First-principles data

MFM capacitor at V = 0 (film: Pca21 Hf0.5Zr0.5O2 (001), both electrodes: TiN (111) with Ti termination), 4 cation planes thick, ordered alloy, rock-salt TiN strained to fit the film, abrupt single-domain model, polarization counted from cubic fluorite, polarity named as it started, at the interface that the polarization points toward; r2SCAN+rVV10 (remark: not checked against measurements; the film didn't stay uniform, so its phase and any polarization are only the starting ones; the film reconstructed here); N_contacts/A for O(film)–Ti(electrode) 22.7 per nm²; closest O(film)···Ti(electrode) contact 2.08 Å; average contact length d_avg from oxygen in the film to titanium in the electrode 2.18 Å; N_contacts/A for Hf(film)–Ti(electrode) 12.6 per nm²; closest Hf(film)···Ti(electrode) contact 2.87 Å; average contact length d_avg from hafnium in the film to titanium in the electrode 3.27 Å
a shorted capacitor of polar (Pca21) HfO2 (001) between Ti-ended TiN(111) electrodes, 4 cation planes thick, rock-salt TiN strained to fit the film, abrupt single-domain model, polarization counted from cubic fluorite, at the interface that the polarization points away from; r2SCAN+rVV10 (remark: not checked against measurements); N_contacts/A for O(film)–Ti(electrode) 22.9 per nm²; closest O(film)···Ti(electrode) contact 2.06 Å; average contact length d_avg from oxygen in the film to titanium in the electrode 2.16 Å; N_contacts/A for Hf(film)–Ti(electrode) 26.7 per nm²; closest Hf(film)···Ti(electrode) contact 2.90 Å; average contact length d_avg from hafnium in the film to titanium in the electrode 3.42 Å